DFT results

| Compound | Symmetry | System | Theory | Remark | Result |
|---|---|---|---|---|---|
| dangling-bond center Ga2Al≡N• with added H near the interface of Al2O3-capped Al0.25Ga0.75N(0001) | - | in the Al0.25Ga0.75N, 1.3 Å away from interface 2 with Al2O3, nitrogen face (000-1) | r2SCAN | one site in one model; a lower structure may be missing; not checked against measurements | Eb(H) at constant q = 0 (vs. free H atom, Eb > 0 means bound) 4.76 eV; hydrogen binding energy referenced to the free atom (Fermi energy at the Al0.25Ga0.75N valence-band maximum, positive if favourable) 4.76 eV; energy gain on capture of a neutral H atom from vacuum (Fermi level at the centre of the Al0.25Ga0.75N gap, positive if exothermic) 4.35 eV; E_bind(H) (isolated-atom reference, exothermic positive, EF = E_CBM of Al0.25Ga0.75N) 2.91 eV |
| Nb3PbS6 | P63/mcm, no. 193 | at the r2SCAN equilibrium geometry | r2SCAN + Boltzmann transport with a constant mean free path | this method missed its lab check; so anisotropic that a polycrystal's value can lie far from the mean; numerically unsure, as it hardly conducts in one direction | ordinary Hall coefficient R0 at 295 K in a weak field parallel to a (negative for electron-like carriers) 8.54 ×10⁻¹⁰ m³/C; initial slope dρ_H/dB of the ordinary Hall resistivity at 295 K for B ∥ c (negative if electron-like) 16.3 ×10⁻¹⁰ m³/C; ordinary Hall coefficient R0 in the weak-field limit at 295 K, averaged over directions (negative for electron-like carriers) 11.1 ×10⁻¹⁰ m³/C |
| heavily Bi-doped Si3Ge (P-4m2) with 6.25% substitution on the Ge sublattice (7.5×10²⁰ cm⁻³) | - | ordered alloy, periodic dopants in charge state q = 0, undoped lattice parameters from r2SCAN, w/o SOC | HSE06 on r2SCAN geometries | this method missed its lab check | electron effective mass from the plasma frequency (undoped host, rigid bands, same n) 0.433 m0; unscreened plasma energy of the undoped host in the rigid-band approximation at the same electron concentration 1.55 eV |
| 4H-silicon carbide | - | Mn replacing Si, 4H polytype, charge +1, spin 1, on the hexagonal site of Si, about C3v symmetry, nucleus: C with 4 Si at 1.88 to 1.90 Å, 4.73 Å from the atom with the most spin, mean of 3 alike | r2SCAN on HSE06 geometries | may be spin-contaminated | N↑ − N↓ in the atom's Voronoi cell -0.006 electrons |
| bare (0001) face of ruthenium | - | reaction HfCl4 → HfCl3* + Cl* at a full inhibitor layer of methanethiol (bound by MeSH → CH3S* + ½ H2; 6.3 per nm²), 1.57 nm² supercell | r2SCAN+rVV10 | not checked against measurements; an unconfirmed saddle | energy of the transition state with respect to the separated reactants -0.58 eV; Ea from the adsorbed state 0.66 eV; inhibitor-induced shift in transition-state energy (inhibited minus uninhibited surface, each at its best site) 2.24 eV |
| Cu | Fm-3m | Si-H pair (Si on Cu's site and interstitial H), 108-site supercell | r2SCAN | - | Si–H distance in the lowest-energy configuration found 3.99 angstrom |
| sapphire (alumina) | - | Y replacing Al complexed with an interstitial H atom, charge -1, C3 symmetry, local vibrational mode: the 2nd highest of 2, a bend or wag of H across its bonds to Al and Y, 2-fold degenerate | r2SCAN | - | harmonic frequency 1215 1/cm; ω_harm (defect H → D) 908 1/cm |
| gaseous C2F5CN | - | name: pentafluoropropionitrile | binary-encounter-Bethe (BEB) theory on Hartree-Fock orbitals with an ωB97M-V threshold | not checked against measurements; its ionization threshold is unsure | total EI cross section (200 eV) 8.90 Å²; total EI cross section (500 eV) 5.94 Å²; total EI cross section (1000 eV) 3.80 Å² |
| (Sc, Ta) co-doped monoclinic Hf0.5Zr0.5O2 (P21/c) with 12.5% Sc and 12.5% Ta on the cation sites | - | stress-free, Hf12Zr12Sc4Ta4O64 SQS supercell, one configuration | PBEsol | not checked against measurements | calculated Eg (counting any defect levels) 3.37 eV |
| bilayer of WSSe (Se-W-S from the bottom) on MoSSe (S-Mo-Se from the bottom) sliding from AbA BcB to AbA CaC stacking | - | atomic planes listed from the bottom, A/B/C for anions, layers strained to share one in-plane unit cell | LDA | not checked against measurements | max. interlayer shear stress (initial stacking AbA CaC) 545 MPa |
| (10-10) surface of AlN with one NH2 group bonded to each outermost aluminum and one hydrogen atom to each outermost nitrogen | - | band of the antisymmetric N-H stretch of weakly hydrogen-bonded NH2 bonded to Al and Hf (one mode per cell) at the reacting site after the step N-H* + Hf(NEtMe)4 → N-Hf(NEtMe)3* + HNEtMe, cell area 0.9 nm² | rev-vdW-DF2 | not checked against measurements; the product may have lower forms | IR intensity per cell with the field normal to the surface 1.1 km/mol |
| single Li atom on a suspended 1T-PtSe2 monolayer containing a single Pt vacancy | - | - | RPBE on r2SCAN+rVV10 geometries | not checked against measurements; a trap on the path costs more to leave | through-layer migration barrier for an atom landing on the upper face, relative to its landing site 0.54 eV; Ea for penetration of the sheet from below, from the landing site 0.92 eV |
| W(N(CH3)2)* → W* + N(CH3)2* on W(110) | - | - | RPBE//rev-vdW-DF2 | - | ETS − EIS, with the adsorbed reactant as initial state 0.56 eV |
| non-crystalline In-Ga oxide of metal composition In:Ga = 3:1 | - | O atom (bonded to 2 In and 2 Ga at 1.86 to 2.55 Å), quenched sample no. 2, free of defects | r2SCAN | such values missed their lab check; a learned potential made the glass | ¹⁷O quadrupole coupling constant (C_Q) 4.60 MHz; quadrupole asymmetry parameter η 0.66 |
| oxygen-doped wurtzite Ga0.75Sc0.25N (12.5% of the anion sites) with 4.17% compensating cation vacancies | - | stress-free, Ga34Sc12N42O6 SQS supercell, one configuration | HSE06 | the same calculation in r2SCAN+rVV10 missed its lab check | electronic dielectric constant in the basal plane 4.99; optical dielectric constant along the c-axis 5.02 |
| bare (0001) face of cobalt | - | MoCl5 adsorbed on a full inhibitor layer of acetylacetone (enol) (bound by Hacac → C5H7O2* + ½ H2; 2.7 per nm²), less one molecule per cell,, 1.47 nm² supercell | transition-state theory on optB88-vdW//r2SCAN+rVV10 | not checked against measurements; the inhibitors move aside, over an unknown barrier; with estimated vibrations | Arrhenius activation energy Ea,des for desorption of the intact molecule, T = 400 °C 4.18 eV; decadic logarithm of the molecular desorption rate constant in s⁻¹ at 250 °C -22.4; decadic logarithm of the molecular desorption rate constant in s⁻¹ at 400 °C -13.4; decadic logarithm of the molecular desorption rate constant in s⁻¹ at 550 °C -7.7 |
| freestanding anatase (I41/amd) TiO2 (112) slab with 6 cation layers | - | uncapped, biaxial strain: +2% | one-shot HSE06 on r2SCAN+rVV10 orbitals and geometries | not checked against measurements; the k-mesh can miss a band edge | mean IE of the two faces 8.84 eV |
| wurtzite ZnO | P63mc | Ru on Zn's site, in its lowest form at each charge | r2SCAN | not checked against measurements | defect relaxation volume in charge state +1 at EF = E_VBM 8.3 Å^3; defect relaxation volume in charge state +1 at EF = E_CBM 10.0 Å^3; rate of change of the formation energy with equibiaxial tensile strain in (001), charge +1, Fermi level at the top of the valence band -89 meV/%; formation energy strain slope, uniaxial tension ∥ [100], q = +1, EF − E_VBM = 0 -23 meV/% |
| amorphous InGaZnO4 of low density (5.53 g/cm³) | - | Ga atom (bonded to 4 O; 3.53 Å from the defect) at an O vacancy (charge +2; the missing O was bonded to 3 In and 1 Zn; nearest metals In at 2.2 Å, In at 2.4 Å, In at 2.8 Å, In at 3.3 Å and Zn at 3.5 Å) | LAK on r2SCAN geometries | such values missed their lab check; a learned potential made the glass; includes a lasting rearrangement of the glass | C_Q(⁷¹Ga) -14.1 MHz |
| Al(N(CH3)2)2Cl* on RhAl(110) with mixed Al/Rh termination | - | - | detailed balance with unit sticking on optB88-vdW//rev-vdW-DF2 | the same calculation in rev-vdW-DF2 missed its lab check on binding energies | log10(kd/s⁻¹) for desorption at 200 °C -10.4; log10(kd/s⁻¹) for desorption at 300 °C -5.2; log10(kd/s⁻¹) for desorption at 400 °C -1.6 |
| cation-anion co-doped m-ZrO2 (P21/c), Ta on 6.25% of cation sites, N on 3.12% of anion sites | - | stress-free, Zr30Ta2O62N2 SQS supercell, one configuration | r2SCAN+rVV10 | - | effective coordination number of tantalum 6.4; mean bond length at Ta sites 2.059 angstrom; effective coordination number of zirconium 6.7; mean bond length at Zr sites 2.143 angstrom; effective coordination number of oxygen 3.4; mean bond length at O sites 2.138 angstrom |
| gas-phase reaction Zr(MeCp)(OtBu)3 → Zr(MeCp)(OH)(OtBu)2 + Me2C=CH2 | - | - | PBE0-D3(BJ) | not checked against measurements | reaction enthalpy ΔHr at T = 298 K 80.0 kJ/mol; entropy of reaction, ΔS_rxn (T = 298 K, P = 1 bar) 180 J/(mol K) |
| t-zirconia | - | interstitial Si atom, Δμi = 0 for all elements, relative to the elemental phases | r2SCAN with HSE06 band edges | a lower state may be missing; an unsure finite-size correction; not checked against measurements | E_form (EF at midgap) -1.03 eV; favored charge state for the Fermi level at the gap center 4 e |
| oxygen vacancy (V_O) close to the interface between amorphous Al2O3 and amorphous InGaZnO4 | - | 0.6 Å into the amorphous Al2O3 from interface 1, total charge 0, reaction: the O vacancy + H2 → 2 H on its cations | HISS | one path at one site in one model; an end point may not be fully relaxed; may include a change elsewhere in the stack; its electrons have left the vacancy; not checked against measurements | ETS relative to neutral site + H2(g) -0.01 eV; energy of the final state with respect to the neutral site plus free H2 -0.89 eV |
| anatase polymorph of TiO2 with 1 O-site vacancy and substitution of 1 Ti by Be per 8 formula units | - | lowest in energy of the arrangements tried, cell shape and volume relaxed, space group P1, parent anatase cell axes with a ≤ b | LDA | not checked against measurements; an anion lies between two sites, so this means little; includes local shifts around the defects | mean Ti polar displacement ⟨ua⟩ 0.007 angstrom; average polar shift of Ti in the b direction 0.027 angstrom; average c-axis polar displacement of titanium atoms 0.063 angstrom; P_ion (formal charges) 14.3 μC/cm² |
| cation–anion codoped Pca2₁ ZrO2 (V on 12.5% of cation sites, N on 6.25% of anion sites) | - | zero stress, single Zr28V4O60N4 SQS, single domain, axis 1 ∥ long axis, axis 3 ∥ P (fluorite reference) | r2SCAN | not checked against measurements; the polar phase is strongly distorted; a more distorted form of the stress-free polar phase is lower | 33 component of the piezoelectric stress tensor e -1.55 C/m2; 31 component of the piezoelectric stress tensor e -2.09 C/m2; 32 component of the piezoelectric stress tensor e -1.30 C/m2; 15 component of the piezoelectric stress tensor e -0.32 C/m2; 24 component of the piezoelectric stress tensor e 0.82 C/m2 |
| monoclinic HfO2 | P21/c | N on O's site next to interstitial H, charge 0, on the O site with 3 Hf at 2.04 to 2.14 Å, atom: O with 4 Hf at 2.12 to 2.28 Å and 1 N at 2.58 Å, 2.6 Å from the defect | r2SCAN | - | ground-state Bader charge of O -1.36 e; shift in the QTAIM atomic charge of O from its value in the defect-free crystal -0.01 e |
| WC-type WC (10-12) twin boundary | - | - | r2SCAN | not checked against measurements | work of separation 6.79 J/m2 |
| atomic H adsorbed on Al-terminated θ-CuAl2(001) precovered with 21.9 Cu per nm² | - | 1.46 nm² cell | RPBE//rev-vdW-DF2 | the same calculation in rev-vdW-DF2 missed its lab check on clean surfaces; the surface itself rearranges; the layer rearranges into a lower form than its reference; an adsorbed state may be short-lived; the layer is metastable | formation energy E_f with respect to gaseous H2 0.83 eV; change in adsorption energy relative to the clean surface (positive = weaker binding) 0.86 eV |
| Pd2As | P-62m, no. 189 | at the r2SCAN equilibrium geometry | HSE06 + Boltzmann transport with a constant relaxation time | the same calculation in r2SCAN missed its lab check on Hall coefficients for a constant mean free path | ordinary Hall coefficient R0 at 295 K in a weak field parallel to a (negative for electron-like carriers) 0.228 ×10⁻¹⁰ m³/C; initial slope dρ_H/dB of the ordinary Hall resistivity at 295 K for B ∥ c (negative if electron-like) 0.572 ×10⁻¹⁰ m³/C; ordinary Hall coefficient R0 in the weak-field limit at 295 K, averaged over directions (negative for electron-like carriers) 0.343 ×10⁻¹⁰ m³/C |
| amorphous phase of In-Ga-Zn-O with 4:1:1 cation stoichiometry | - | O atom (bonded to 4 In; 3.18 Å from the defect) at an O vacancy holding one H (charge +1; as H on metal; the missing O was bonded to 3 In and 1 Zn; nearest metals Zn at 1.9 Å, In at 2.1 Å, In at 2.2 Å, In at 2.4 Å and In at 3.6 Å) | r2SCAN | such values missed their lab check; a learned potential made the glass | ¹⁷O quadrupole coupling constant (C_Q) -1.18 MHz; quadrupole asymmetry parameter η 0.69 |
| bare Ir(111) | - | surface Ir atom (bonded to 9 Ir, and to C and Mo of the adsorbate; 0.2 Å above the adsorbate-free surface's top heavy atom) beside reacted Mo(CO)6 (split into C4MoO4 (on Ir) and 2 × CO (on Ir)), coverage 0.98 per nm² | r2SCAN+rVV10 | other products may be lower | minimum bond distance r_min(Ir–Ir) 2.69 angstrom; upper end of the Ir–Ir bond-length range 2.82 angstrom; surface–adsorbate Ir–C bond length 2.07 angstrom; surface–adsorbate Ir–Mo bond length 2.71 angstrom |